Calculated properties

- CsLaSi4 (space group Pmmm, #47): PET-OMat-S (machine-learned potential) E_form -0.2 eV/atom
- BC8 carbon: PBEsol Voigt–Reuss–Hill shear modulus 533.0 GPa, VRH-averaged elastic modulus E 1114 GPa, ΔE (vs. R-3 phase) -119.6 meV per atom, Poisson's ratio ν_H in the Hill approximation 0.045, Vickers hardness predicted by an empirical model 80.49 GPa [observed: C (diamond, Fd-3m): shear modulus 535 GPa (isotropic average), Young's modulus 1141 GPa (natural diamond), Poisson's ratio 0.069 (CVD diamond), Vickers hardness 10000 kgf/mm² (natural)]